Calculated properties

r2SCAN predicts that corundum V2O3 (-2% biaxial strain in the (10-10) plane) (remark: doubtful) has a lowest optical phonon at the zone centre (negative if imaginary) of 225.2 cm⁻¹. PBEsol predicts that Cu2CdVS2Se2 [Fmm2, no. 42] (on the lattice of Cu2CdSnS2Se2) has a lowest optical phonon at the zone centre (negative if imaginary) of 60.46 cm⁻¹.